Computed values

Formula; Case; Method; Remark; Result
wurtzite AlN doped with 8.33% In on the cation sites; (0001) film at +3% biaxial strain, one quasi-random Al44In4N48 cell, single domain; r2SCAN+rVV10; -; "clamped-ion e33 -0.32 C m⁻²; e33 (internal-strain contribution) 2.36 C m⁻²; clamped-ion elastic constant C33 406 GPa"
wurtzite AlN with Sc on 8.33% of the cation sites; (0001) film at 0% biaxial strain, one quasi-random Al44Sc4N48 cell, single domain; r2SCAN+rVV10; -; "clamped-ion e33 -0.46 C m⁻²; e33 (internal-strain contribution) 2.21 C m⁻²; clamped-ion elastic constant C33 442 GPa"
wurtzite GaN with Lu on 8.33% of the cation sites; (0001) film at 0% biaxial strain, one quasi-random Ga44Lu4N48 cell, single domain; r2SCAN+rVV10; -; "clamped-ion e33 -0.86 C m⁻²; e33 (internal-strain contribution) 1.90 C m⁻²; clamped-ion elastic constant C33 431 GPa"
polar orthorhombic (Pca21) ZrO2 with Ge on 12.5% of the cation sites, with the dopants filling adjacent cation planes in turn, normal to the polar phase's a axis; stress-free, Zr28Ge4O64 cell, single domain, axis 1 the long one and 3 along the polarization as counted from fluorite; r2SCAN+rVV10; -; "clamped-ion e33 0.53 C m⁻²; e33 (internal-strain contribution) -2.06 C m⁻²; clamped-ion elastic constant C33 425 GPa"
wurtzite Al0.67Sc0.33N doped with 16.7% La on the cation sites; (0001) film at +2% biaxial strain, one quasi-random Al24Sc16La8N48 cell, single domain; r2SCAN+rVV10; -; "clamped-ion e33 -0.49 C m⁻²; e33 (internal-strain contribution) 2.95 C m⁻²; clamped-ion elastic constant C33 313 GPa"
wurtzite AlN with B on 8.33% of the cation sites; stress-free, one quasi-random Al44B4N48 cell, single domain; r2SCAN+rVV10; -; "clamped-ion e33 -0.45 C m⁻²; e33 (internal-strain contribution) 1.84 C m⁻²; clamped-ion elastic constant C33 494 GPa"
Ti-substituted Pca2₁ Hf0.5Zr0.5O2, 6.25% of cation sites; (001) film at 0% biaxial strain, one quasi-random Hf15Zr15Ti2O64 cell, single domain, axis 1 the long one and 3 along the polarization as counted from fluorite; r2SCAN+rVV10; -; "clamped-ion e33 0.65 C m⁻²; e33 (internal-strain contribution) -2.47 C m⁻²; clamped-ion elastic constant C33 440 GPa"
polar orthorhombic (Pca21) HfO2 with Sc on 18.8% of the cation sites and compensating vacancies on 4.69% of the O sites; stress-free, one quasi-random Hf26Sc6O61 cell, single domain, axis 1 the long one and 3 along the polarization as counted from fluorite; r2SCAN+rVV10; "the polar phase is strongly distorted; a more distorted form of the stress-free polar phase is lower; functionals disagree widely"; "clamped-ion e33 0.44 C m⁻²; e33 (internal-strain contribution) 0.33 C m⁻²"